Compound  Space group  Method  Volume [Å³ per atom]
MgCdS₂  R3m  GGA-PBEsol  23.6